Calculated properties

[HSE06 ΔSCF on r2SCAN+rVV10 geometries] bare (110) face of GaAs, surface Ga atom (bonded to 3 As, and to N of the adsorbate; 0.4 Å below the adsorbate-free surface's top heavy atom) beside the adsorbed product of the step N2H4 → NHNH2* + H* (N2H4 dissociates at a bond to H), at a coverage of 0.74/nm² (remark: its lab check passed, but had no case like this; its calibration, in a metal, may not carry over; the product may have lower forms): binding energy E_b of the gallium 2p3/2 level with respect to the vacuum level of the surface without adsorbates (calibrated to one measured line) = 1122.19 eV
[rev-vdW-DF2] low-cristobalite SiO2(101) (single-silanol coverage: 4.9 nm⁻²), band of the rock of CH3 bonded to Si (the 3rd highest in wavenumber of 3 such; one mode per cell) at the reacting site after the step Hf-O-H* + SiMe3(NMe2) → Hf-O-SiMe3* + HNMe2 (earlier: HfCl4 binds at O-H and loses Cl as HCl, then H2O replaces the grafted group's Cl with OH, releasing HCl (three times)), A_cell = 1.6 nm² (remark: not checked against measurements; another conformer than in r2SCAN+rVV10; the product may have lower forms): I_IR per cell (E ⊥ surface) = 0.0 km/mol
[PBE0-D3(BJ)/SMD//B3LYP-D4] Ti-N scission by H3PO4 at an oxidized Ti nitride surface (aqueous, cluster model TiF3-NH2), plus 3 explicit H2O, etchant conc. 1 M, route beginning with attachment of the incoming group to the metal (remark: this method missed its lab check; the metal has fewer neighbors than in many solids, so may react far more easily than its film; the metal may hold too few waters; ωB97M-V's barriers on metals are below measured ones): Δ‡G at 25 °C (greatest increase from the reactants or any preceding local minimum) = 46.0 kJ mol⁻¹, decadic logarithm of the Eyring–Polanyi rate per bond in s⁻¹ at 25 °C with etchant at 1 mol dm⁻³ = 4.7
[r2SCAN on r2SCAN+rVV10 geometries] TiN(111) covered by 2/3 ML O + 1/3 ML OH, both on the N sites that continue the bulk lattice, N atom (in C12H35HfN4; bonded to 2 C and Hf) of reacted Hf(NEtMe)4 (turned into C12H35HfN4 (with H3 from the slab, on O)), at a coverage of 0.62/nm² (remark: an idealized termination; other products may be lower): ground-state Bader charge of N = -1.26 e
[DFT-PBEsol] ZrSiO4 (I41/amd), interstitial He, in the lowest form on its migration path (remark: not checked against measurements): V_rel (q = 0) = 2.3 Å3
[RPBE//rev-vdW-DF2] loss of NH3 from Hf(N(CH3)2)3(NH3)* to give Hf(N(CH3)2)3* + NH3* on Hf/N-terminated HfN(100) (remark: this method puts whole depositions too far uphill): reaction energy relative to isolated adsorbed species, without coadsorbate interactions = -1.00 eV
[HSE06 on r2SCAN geometries] amorphous Ga-Zn-O with Ga:Zn = 1:1, O atom (bonded to 1 Ga and 2 Zn; 3.54 Å from the defect) at interstitial H (charge -1; as a hydroxyl; nearest metals Ga at 2.4 Å, Ga at 2.6 Å, Zn at 2.7 Å, Ga at 2.8 Å and Ga at 2.8 Å) (remark: such values missed their lab check; a learned potential made the glass; metals trap two of the electrons): ¹⁷O quadrupole coupling constant (C_Q) = 5.30 MHz
[rev-vdW-DF2] single Zn atom adsorbed on Si(111) with a monolayer of F (one atop each top-layer Si atom) (remark: the same calculation in r2SCAN+rVV10 missed its lab check on barriers; an idealized termination): minimum activation energy for surface diffusion by hopping = 0.010 eV
[HSE06 at r2SCAN's lattice] ordered Hf0.5Zr0.5O2 (Pc, No. 7), N_O–Al_Hf complex, polar orthorhombic phase, Hf and Zr in alternate (001) planes, charge +3, at a 3-fold site of O, C1 symmetry, local vibrational mode: the highest of 2 (remark: its lab check passed, but had no case like this): mode frequency (harmonic) = 1247 cm⁻¹
[r2SCAN ΔSCF on HSE06+D3(BJ) geometries] amorphous HfO2 film on a monolayer of WS2, O atom (bonded to 2 Hf at 1.94 to 1.99 Å with an angle of 107°; 2.5 Å from the defect's centre; 1.1 Å into the amorphous HfO2 from the interface) at an O vacancy (charge 0; 3.2 Å into the amorphous HfO2 from the interface) in a stack (remark: atoms' shifts narrowly missed their lab check; one small model of the interface): ΔBE(O 1s) vs. the interior mean of defect-free amorphous HfO2 = -0.99 eV
[rev-vdW-DF2 on r2SCAN+rVV10 geometries] GeS2 with an amorphous structure, one CO2 molecule, site of lowest insertion energy in one supercell, nearest atom of the unperturbed glass 2.73 Å from its center, tightest contact O–S 2.97 Å (remark: not checked against measurements; a learned potential made the glass): insertion energy (from the gas phase, negative when bound) = -0.20 eV
[r2SCAN+rVV10] wurtzite Al0.67Sc0.33N(0001) capacitor with short-circuited Pt(111) electrodes, 8 cation planes thick, ordered alloy with zigzag chains of the rarer cation, fcc Pt strained to fit the film, abrupt single-domain model, polarized from bottom to top, with one added H atom in the layer of cation plane 3 from the bottom, one per 55 Å², neutral cell, planes counted from the interface that the polarization points away from (remark: not checked against measurements): polar cation–anion off-centring along the film normal in cation layer 1 = 0.38 angstrom, polar cation–anion off-centring along the film normal in cation layer 2 = 0.43 angstrom, polar cation–anion off-centring along the film normal in cation layer 3 = 0.52 angstrom, polar cation–anion off-centring along the film normal in cation layer 4 = 0.54 angstrom, polar cation–anion off-centring along the film normal in cation layer 5 = 0.54 angstrom, polar cation–anion off-centring along the film normal in cation layer 6 = 0.53 angstrom
[DFT (r2SCAN)] amorphous In-Ga-Zn oxide (In:Ga:Zn = 2:3:1), O atom (bonded to 1 In, 1 Ga and 1 Zn; 2.56 Å from the defect) at interstitial H (charge +1; as a hydroxyl; nearest metals Zn at 2.5 Å, Ga at 2.6 Å, In at 2.6 Å, In at 2.7 Å and In at 2.7 Å) (remark: such values missed their lab check; a learned potential made the glass): ¹⁷O quadrupole coupling constant (C_Q) = 5.19 MHz, asymmetry parameter of the nuclear quadrupole interaction = 0.41
[DFT (r2SCAN)] c-boron nitride, Sb diffusing interstitially, path: the lowest for long-range travel, charge +3 (remark: depends on the cell's size; not checked against measurements): migration barrier = 6.22 eV
[r2SCAN+rVV10] a free-standing (101) film of 6 cation layers cut from tetragonal (P42/nmc) HfO2, indexed on a 3.6 × 3.6 × 5.2 Å cell, with 2 H2O taken up on each face, doped with 2 Gd for Hf and 1 O vacancy per 45 Å² cell, dopants in the outermost cation layer at the face with the lower vacuum level before doping (remark: not checked against measurements; includes the doped film's leaving its phase; sensitive to the arrangement of H): mean bond-vector displacement upon doping in cation plane 1, counted from the undoped film's higher-vacuum-level face = 0.08 angstrom, mean bond-vector displacement upon doping in cation plane 2, counted from the undoped film's higher-vacuum-level face = 0.19 angstrom, mean bond-vector displacement upon doping in cation plane 3, counted from the undoped film's higher-vacuum-level face = 0.36 angstrom, mean bond-vector displacement upon doping in cation plane 4, counted from the undoped film's higher-vacuum-level face = 0.47 angstrom, mean bond-vector displacement upon doping in cation plane 5, counted from the undoped film's higher-vacuum-level face = 0.51 angstrom, mean bond-vector displacement upon doping in cation plane 6, counted from the undoped film's higher-vacuum-level face = 0.52 angstrom
[DFT (r2SCAN)] amorphous In-Ga-O with In:Ga = 3:1, O atom (bonded to 4 In; 2.88 Å from the defect) at interstitial H (charge -1; as a hydroxyl; nearest metals In at 2.5 Å, In at 2.5 Å, In at 2.6 Å, In at 2.8 Å and In at 3.2 Å) (remark: such values missed their lab check; a learned potential made the glass; metals trap two of the electrons, and in HSE06 such forms are almost never as stable as charge +1; includes a lasting rearrangement of the glass): ¹⁷O quadrupole coupling constant (C_Q) = -1.61 MHz, asymmetry parameter of the nuclear quadrupole interaction = 0.73
[hybrid DFT (HSE06)] HfO2/GaAs(110) with As_Ga near the interface, 7.1 Å deep in GaAs at the lower interface 2, GaAs(110)/HfO2, 4 As neighbours (remark: one site in one model; this method missed its lab check): Fermi-contact term A_iso for As-75, atom of highest spin density, q = +1 = 251.9 MHz
[LAK on r2SCAN geometries] amorphous In-Ga-Zn oxide (In:Ga:Zn = 3:1:1), O atom (bonded to 3 In and 1 Ga; 2.67 Å from the defect) at an O vacancy holding one H (charge -1; as H on metal; the missing O was bonded to 4 In; nearest metals In at 2.2 Å, In at 2.3 Å, In at 2.5 Å, In at 2.6 Å and Ga at 3.5 Å) (remark: such values missed their lab check; a learned potential made the glass; it may ionize in a larger cell; metals trap two of the electrons, and in HSE06 such forms are almost never as stable as charge +1; the sign means little, as η is near 1): ¹⁷O quadrupole coupling constant (C_Q) = -3.20 MHz
[DFT-PBEsol] tetragonal (P42/nmc) Hf0.25Zr0.75O2 with Ga on 12.5% of the cation sites and compensating vacancies on 3.12% of the O sites, stress-free, one quasi-random Zr21Hf7Ga4O62 cell (remark: the same calculation in r2SCAN+rVV10 missed its lab check; the polar phase is strongly distorted; the tetragonal cell is distorted, and is tetragonal only on average): energy difference from the polar Pca2_1 phase, E − E(Pca2_1) = -34.4 meV per formula unit
[hybrid DFT (HSE06)] 4H-carborundum, Mg_Si–Mg_Si complex, 4H polytype, charge 0, spin 2, on the hexagonal site of Si and the quasi-cubic site of Si, about C1 symmetry, nucleus: C with 2 Si at 1.81 to 1.82 Å and 2 Mg at 2.06 to 2.09 Å, with the most spin (remark: a state with opposed spins is lower; the ground state is unsure): A(¹³C) principal value (smallest in magnitude) = 3.13 MHz, A(¹³C) principal value (second largest in magnitude) = -3.28 MHz, A(¹³C) principal value (largest in magnitude) = 36.9 MHz, core-polarization correction to the ¹³C Fermi-contact hyperfine coupling = -18.5 MHz
[r2SCAN molecular dynamics] indium gallium zinc oxide, primary knock-on oxygen atom, layered, Ga/Zn-ordered structure, axes b < a < c, bonded to 3 In and 1 Zn, 182-atom cell at 0 K, kicked about 3° off [010], 43° from pointing at a bonded neighbour, on a line that passes 0.2 Å from the O atom 3.3 Å ahead, one trajectory after a recoil of 14.3 eV (remark: may be off, as a trajectory didn't conserve energy well): kinetic energy of the primary knock-on atom at 2.57 fs = 13.70 eV, kinetic energy of the primary knock-on atom at 4.29 fs = 12.62 eV, kinetic energy of the primary knock-on atom at 6.02 fs = 11.10 eV, kinetic energy of the primary knock-on atom at 8.77 fs = 9.11 eV, kinetic energy of the primary knock-on atom at 12.86 fs = 8.44 eV, kinetic energy of the primary knock-on atom at 18.41 fs = 6.68 eV
[DD-r2SCAN] anatase titanium(IV) oxide, N_O, total spin moment of 2 μB in the +3 charge state and 1 μB in the +2 charge state, with a metastable structure in the +2 charge state (remark: one charge is never the lowest (negative U); one vibration describes it poorly; from an extrapolated curve; such barriers missed their lab check, and real ones can be far lower): ΔE_b for electron capture, q = +3 (classical, from potential energy curves along the configuration coordinate) = 0.01 eV
[r2SCAN+rVV10] Fe_4/m-HfO2(-111) with 2.3 terminal OH/nm² and 2.3 bridging OH/nm², lowest-energy geometry found, no chemical reaction with the support (remark: this method missed its lab check): average adatom–adatom binding energy per atom of the cluster, isolated-adatom reference (positive = attractive) = 0.73 eV, E_form per atom (vs. bulk metal) = 2.07 eV, cluster binding energy per atom with respect to atoms in vacuum (> 0 if bound) = 2.82 eV, fragmentation energy into adsorbed clusters of 2 and 2 atoms = 1.17 eV
[r2SCAN+rVV10] otherwise bare Ge(001)-(2×1), reaction BCl2* → BCl* + Cl* (decomposition of an adsorbed fragment; the group's Cl moves to a surface Ge atom that is three or more bonds from its site, and its B atom bonds to a surface Ge atom that is bonded to its site) at neighbouring atoms of two dimers in one row (Ge-BCl2 and Ge-Cl), lateral cell area of 2.56 nm²: TS distance between the Cl and Ge atoms that become bonded = 2.36 angstrom, TS distance between the B and Ge atoms that become bonded = 2.00 angstrom, R(B-Cl) in the transition-state geometry, bond broken = 2.38 angstrom, lower bound on the size of the imaginary frequency along the reaction coordinate at the TS = 185 cm⁻¹
[r2SCAN+rVV10] HBr on p(2×2)-O/Pt(111), 0.25 ML O in fcc hollows, coverage 0.94 per nm², reacted: split into Br (on Pt) and H (on O), 1 Br-H bond opened (remark: not checked against measurements; other products may be lower): reactive adsorption energy from the gas (negative if exothermic) = -1.32 eV
[LAK on r2SCAN geometries] amorphous Ga-Zn-O with Ga:Zn = 1:2, O atom (bonded to 1 Ga and 3 Zn; 3.01 Å from the defect) at an O vacancy (charge 0; the missing O was bonded to 1 Ga and 2 Zn; nearest metals Ga at 1.5 Å, Zn at 1.5 Å, Zn at 2.1 Å, Ga at 3.2 Å and Zn at 3.4 Å) (remark: such values missed their lab check; a learned potential made the glass): ¹⁷O quadrupole coupling constant (C_Q) = 2.03 MHz
[rev-vdW-DF2] (0001) face of bare ruthenium, ordered monolayer of the carboxylic acid C12H22O2 (R-COOH → RCOO* + ½ H2, R = undec-10-enyl), surface density 5.29 molecules per nm², 1 in each cell (remark: this kind of calculation missed its lab check; such changes were mostly too negative): overlayer-induced change in work function ΔW = -1.53 eV
[transition-state theory on r2SCAN+rVV10] otherwise hydrogen-terminated AlN(0001) 2×2 surface with nitrogen adatoms, reaction C2H5* + H* → C2H6(g) (recombinative desorption) at an adatom and the nearest rest atom (N-C2H5 and Al-H), lateral cell area of 1.00 nm² (remark: this method missed its lab check on barriers; a lower path may exist): log10 k (k in s⁻¹) at 1100 °C = 2.1, log10 k (k in s⁻¹) at 1350 °C = 4.2, log10 k (k in s⁻¹) at 1600 °C = 5.8
[ωB97M-V/SMD//B3LYP-D4] OH⁻-mediated In–N bond scission in the InN model cluster InF2(H2O)-NHIn(OH)2(H2O) in water, hydrolytic pathway, 1 M etchant, 3 added explicit waters (remark: this method missed its lab check; the metal has fewer neighbors than in many solids, so may react far more easily than its film; the metal may hold too few waters; ωB97M-V's barriers on metals are below measured ones; forms with a further bridge, which can be much lower, were left out): Δ‡G at 25 °C (greatest increase from the reactants or any preceding local minimum) = 62.9 kJ mol⁻¹, decadic logarithm of the Eyring–Polanyi rate per bond in s⁻¹ at 25 °C with etchant at 1 mol dm⁻³ = 1.8
[LC-ωPBE] Si dangling bond with mixed back-bonding (two O, one Si) near SiO2-covered Si(111), 1.4 Å into the amorphous SiO2 from interface 1, total charge 0, reaction: Si• + HCl → Si-Cl + H (remark: one path at one site in one model; the released atom ends up bonded, not free; an end point may not be fully relaxed; more than one step, with one saddle converged; not checked against measurements): reverse activation energy = 1.72 eV
[hybrid DFT (HSE06)] monoclinic zirconium(IV) oxide, Fe_Zr, spin state with total moment 4 μB for defect charge 0 and 5 μB for defect charge -1 (remark: the spin is unsure; the host also self-traps holes; such energies were too low in their lab check): vertical hole photoionization energy of the defect in charge state 0 = 2.04 eV
[PBEsol at r2SCAN's lattice] zinc-blende aluminium arsenide (F-43m, No. 216), V_Al–Si_Al complex, charge -2, Cs symmetry, atom: the defect's Si, with 4 As as neighbours: Einstein frequency along the stiffest axis (all other atoms fixed, 64-site supercell, single k-point) = 346 cm⁻¹